DFT results

- MgPbSn2Te4 in P2/m: PBE0 calculated band gap 0.83 eV
- Hf2TaSe4Te2 in C2/m: rev-vdW-DF2 calculated band gap 0.00 eV
- HfNb2Si2C5 in R3m, under biaxial strain of -3% in the (0001) plane: PBEsol calculated band gap 0.00 eV
- MgMnO2 in P21/m, applied [100]–[010] shear of +0.75%: PBEsol calculated band gap 1.15 eV
- CH5NS2 in Pc, at 4 GPa: EV93 calculated band gap 1.48 eV
- iron sesquisulfide in R-3c: PBEsol calculated band gap 0.00 eV
- Ti4MnSe8 in C2/m: HSE06 (remark: doubtful) calculated band gap 0.00 eV
- silver indium diselenide in P42/m: HSE06 calculated band gap 3.21 eV; vs lab value: AgInSe2 (chalcopyrite, I-42d): band gap = 1.24 eV (direct)